formula & system & method & remark & average ICOHP of the Cl-Ge bonds for added Cl coordinated to 2 Ge [eV] & avg. Cl-Ge bond order from ICOBI, added Cl on 2 Ge \\
\hline
previously adsorbate-free (110) face of rutile-structure GeO2 in which 2 chlorine atoms take the place of each of 2.8 oxygen atoms per nm² & lateral cell area of 1.07 nm² & r²SCAN+rVV10 & from a provisional projection; sensitive to the slab's thickness & -4.39 & 0.52 \\